Computed values

compound; space group; system; method; remark; result
C_Si with added H near the interface of SiO₂ on the 4H polytype of SiC, (11-20) face; -; 6.8 Å into the 4H-SiC from interface 1; HISS; "one site in one model; not checked against measurements"; passivation reaction energy Er w.r.t. H₂ molecules, with the Fermi energy at the centre of the 4H-SiC band gap (negative values exothermic) 0.47 eV
wurtzite GaN; P63mc; Mn on Ga's site next to Si on Ga's site, in its lowest form at each charge; r²SCAN; "the pair may not be bound; not checked against measurements"; "Ω_rel for q = +2 with EF at the valence-band maximum -4.2 Å^3; relaxation volume in charge state +2 with the Fermi level at the conduction band minimum 7.3 Å^3; dΔE_f/dε for (001) in-plane biaxial strain (positive in tension), q = +2, εF = 0 at the VBM -21 meV/%; lowest slope of formation energy vs. tensile strain among defect orientations, uniaxial stress along [100], charge +2, Fermi level at the valence band maximum -49 meV/%; maximum strain derivative of the defect formation energy over orientations, uniaxial tension along [100], charge state +2, Fermi level at the VBM 22 meV/%"
c-Si; -; substitutional Cd atom, net spin 2 μB at charge 0 and 1 μB at charge -1; HISS; "the spin is unsure; such barriers missed their lab check, and real ones can be far lower"; "Marcus activation energy for electron capture by the defect in charge state 0 0.64 eV; Marcus barrier for hole capture in charge state -1 0.34 eV"
a-InZnO (In:Zn = 5:1); -; "O atom (bonded to 4 In; 3.20 Å from the defect) at an O vacancy holding two H (charge +2; as one H on metal and a hydroxyl; the missing O was bonded to 2 In and 1 Zn; nearest metals Zn at 1.9 Å, In at 2.3 Å, In at 2.5 Å, Zn at 2.7 Å and In at 3.4 Å)"; r²SCAN; "such values missed their lab check; a learned potential made the glass"; "¹⁷O NMR quadrupolar coupling parameter C_Q 2.36 MHz; EFG asymmetry parameter η 0.61"
bare β-Si₃N₄ (0001) surface; -; F atom (bonded to Si of the surface) of reacted hexafluorobutadiene (split into C2F3 (on N and Si), C2F2 (on N and Si) and F (on Si)), coverage 0.67 per nm²; PBEsol ΔSCF on r²SCAN+rVV10 geometries; "its lab check passed, but had no case like this; the surface is metastable, as it has a lower form; other products may be lower"; BE(F 1s) relative to E_vac of the surface prior to adsorption (single-line experimental calibration) 691.52 eV
a-GaZnO (Ga:Zn = 2:1); -; "Ga atom (bonded to 4 O; 3.07 Å from the defect) (the lower in coupling of 2 such) at an O vacancy (charge +2; the missing O was bonded to 2 Ga and 1 Zn; nearest metals Ga at 1.8 Å, Zn at 2.3 Å, Ga at 2.4 Å, Ga at 3.1 Å and Ga at 3.1 Å)"; LAK on r²SCAN geometries; "such values missed their lab check; a learned potential made the glass"; quadrupole interaction constant C_Q of the ⁷¹Ga nucleus -11.7 MHz
post-reaction complex for the gas-phase ligand metathesis TiHF₃ + SiH₄ → TiH₂F₂ + SiH₃F; -; singlet; ωB97X-D3(BJ); -; "r(Si–F) for the bond made in the reaction 1.66 Å; Mayer bond order of the Si–F bond formed in the reaction 0.82"
excess W atom in non-crystalline Al₃O₃N; -; charge +3, mean over cells; PBEsol on r²SCAN geometries; "not checked against measurements; a learned potential made the glass; an electronic state is unsure"; diffusion barrier for 10 Å of travel starting at the global-minimum site 5.08 eV
hydroxylated alpha-phase Al₂O₃ (0001) with 15.3 × 10¹⁴ bridging OH groups per cm²; -; "surface O atom (bonded to H and Al, and to Ga of the adsorbate; donating 2 H bonds to O; 0.2 Å above the adsorbate-free surface's top heavy atom) beside intact adsorbed GaBr3, coverage 0.73 per nm²"; HSE06 ΔSCF on r²SCAN+rVV10 geometries; its lab check passed, but had no case like this; "BE(O 1s) relative to E_vac of the surface prior to adsorption (single-line experimental calibration) 536.50 eV; O 1s binding energy shift relative to the substrate peak 2.34 eV"
a Si dangling bond (backed by three Si) near the interface of HfO2 on Si(001); -; 0.7 Å into the Si from interface 2, the lower (001) face of Si against HfO2, total charge 0, reaction: Si-H + NH3 → Si-NH2 + H2; HISS + transition-state theory with a kT/h prefactor; "one path at one site in one model; an end point may not be fully relaxed; more than one step, with one saddle converged; the products have a lower arrangement; not checked against measurements"; "log10 kr (s⁻¹, ZPE-corrected, T = 125 °C) -3.9; log10 kr (s⁻¹, ZPE-corrected, T = 400 °C) 3.2"
zircon (ZrSiO₄); -; diffusion of interstitial Al, path: the lowest for long-range travel along one line, charge +3; HSE; not checked against measurements; "lowest eigenvalue of the saddle-point elastic dipole tensor relative to the orientation-averaged ground state (positive for lattice expansion) 0.9 eV; intermediate principal component of the activation elastic dipole, saddle point minus orientation-averaged ground state (positive if it expands the crystal) 4.1 eV; ΔP_max, largest principal elastic dipole of the transition state after subtracting the orientation-averaged ground-state dipole (positive for dilatation of the crystal) 4.5 eV"
amorphous GeO2; -; one NH3 molecule, at one cell's bottleneck, in a ring of 11 Ge and 11 O atoms, centred 2.21 Å from the nearest atom of the undisturbed glass, closest contact H to O 1.84 Å; PBE0-D3(BJ) on r²SCAN+rVV10 geometries; "not checked against measurements; a learned potential made the glass; a lower path may be missing"; "permeation energy barrier ΔE_perm (top of the easiest pathway through the glass, with the free gas as zero) 0.29 eV; activation energy for diffusion, from the most stable site to the top of the easiest path through the glass 1.38 eV"